Within DFT-r2SCAN, Pd5Y3Si (space group Imma) is found to have a zz component of the Si electric-field-gradient tensor in its principal axis system of 0.38 ×10²¹ V/m² and an asymmetry parameter η of the Si EFG tensor of 0.80.

Within r2SCAN+rVV10, Na2Mg(H2P2O7)2·4H2O (space group P2_1/m) is found to have a zz component of the Mg electric-field-gradient tensor in its principal axis system of 0.24 ×10²¹ V/m², an asymmetry parameter η of the Mg EFG tensor of 0.52, a magnitude of the Mg quadrupole coupling constant of 1.14 MHz and a maximum magnesium nuclear quadrupole resonance (NQR) frequency of 0.326 MHz.

Within DFT-r2SCAN, La3PdC (space group C2/m) is found to have a zz component of the Pd electric-field-gradient tensor in its principal axis system of -7.37 ×10²¹ V/m², an asymmetry parameter η of the Pd EFG tensor of 0.79, a magnitude of the Pd quadrupole coupling constant of 118 MHz, a maximum palladium nuclear quadrupole resonance (NQR) frequency of 32.2 MHz, a zz component of the C electric-field-gradient tensor in its principal axis system of -0.62 ×10²¹ V/m² and an asymmetry parameter η of the C EFG tensor of 0.29.

Y10RuCd3 (space group P63/mmc) was studied in DFT-r2SCAN, where its zz component of the Ru electric-field-gradient tensor in its principal axis system equals 11.3 ×10²¹ V/m², its asymmetry parameter η of the Ru EFG tensor equals 0.00, its magnitude of the Ru quadrupole coupling constant equals 126 MHz, its maximum ruthenium nuclear quadrupole resonance (NQR) frequency equals 37.8 MHz, its zz component of the Cd electric-field-gradient tensor in its principal axis system equals 5.21 ×10²¹ V/m² and its asymmetry parameter η of the Cd EFG tensor equals 0.85.